Computed values

At the r²SCAN level, tetragonal KSc₂OTe₂ (No. 123) shows an energy of formation of -2.02 eV per atom.
According to r²SCAN, Ta2NiAs (P21/m) has an energy of formation of -0.46 eV per atom.
According to r²SCAN, orthorhombic CsCuThTe₃ (No. 63) has an energy of formation of -1.21 eV per atom.
According to r²SCAN, hexagonal K₃B₉C₁₉N₄ (No. 187) has an energy of formation of -0.35 eV per atom.
At the r²SCAN level, monoclinic Mg₂Ni₃O₆ (No. 12) shows an energy of formation of -1.75 eV per atom.
According to r2SCAN+U, cubic PbCu₃O₄ (No. 223) has an energy of formation of -0.75 eV per atom.
At the r2SCAN+rVV10 level, EuW18S35 (P3m1) shows an energy of formation of -0.90 eV per atom.
According to r²SCAN, monoclinic YRhMoO₆ (No. 14) has an energy of formation of -2.32 eV per atom.
According to r2SCAN+D4, Bi3Sb2I2F13 (Cc) has an energy of formation of -2.27 eV per atom.
According to r²SCAN, orthorhombic RhTaO₄ (No. 30) has an energy of formation of -2.17 eV per atom.
At the r²SCAN level, tetragonal Nb₅C₄H (No. 87) shows an energy of formation of -0.64 eV per atom.
At the r²SCAN level, trigonal MgHf₂B₃ (No. 164) shows an energy of formation of -0.79 eV per atom.